First-principles data

Compound, Symmetry, Case, Functional, Remark, Result
MgSnTe2, R-3m, -, HSE, -, D(E) averaged from about 0.2 eV below to about 0.2 eV above EF 0.009 states/eV per atom
Sr2CaI6, "P-62m, hexagonal", -, MACE-MPA-0 (machine-learned potential), doubtful: the cell and its end members may not have kept one structure, ΔE_mix vs. P-62m SrI2 and P-62m CaI2 -5.094 meV/atom
Al2SSe2, I41md, -, GGA-PBEsol, -, mh* (harmonic average over directions) 0.483 mₑ; VRH shear modulus G 12.61 GPa; VRH Young's modulus 32.85 GPa; elastic stiffness coefficient c11 74.12 GPa; elastic stiffness coefficient c12 13.01 GPa; elastic stiffness coefficient c13 9.42 GPa
ScInS2, "P63/mmc, hexagonal", "biaxial ε∥ = -3%, (0001) plane", r²SCAN, without LO-TO splitting, highest-frequency Γ mode without LO–TO splitting 392 cm-1
ordered In0.4Al0.6P0.8Sb0.2, "R3m, rhombohedral", "biaxial ε∥ = +2%, (11-20) plane", DSH, -, calculated bandgap 0.96 eV
moganite (SiO2), C2/c, "+3% biaxial strain in the (100) plane, other dimensions held", BKS (force field), doubtful, elastic strain energy 10.87 meV/atom; mean in-plane stress (negative in compression) 4.463 GPa
WSSe, P-3m1, -0.8% biaxial strain in the (0001) plane, PET-OMat-S+D3(BJ) (machine-learned potential), -, V/N 18.6 Å3/atom
CaMg2Se3, "Immm, orthorhombic", -, GGA-PBEsol, -, "min. optical phonon freq. at Γ (imag. as negative) 88.92 cm-1; mean electronic dielectric constant ε∞ 6.476; n_avg (long-wavelength limit, mean over directions) 2.545"
β-NiMn, -, +4.5% [001] uniaxial strain, GGA-PBEsol, -, min. optical phonon freq. at Γ (imag. as negative) 251.4 cm-1
LuNbAl4, F-43m, -, HSE, without LO-TO splitting, highest-frequency Γ mode without LO–TO splitting 490 cm-1
Co8Al3C, "P422, tetragonal", in the W8Al3C lattice, r²SCAN, -, D(E) averaged from about 0.4 eV below to about 0.4 eV above EF 0.707 states/eV per atom; spin polarization near EF -51.90 %; maximum local spin moment 1.842 μ_B
zinc-blende HgSe, F-43m, -2% biaxial strain in the (110) plane, BEEF-vdW, -, elastic strain energy 4.564 meV/atom; mean in-plane stress (negative in compression) -1.147 GPa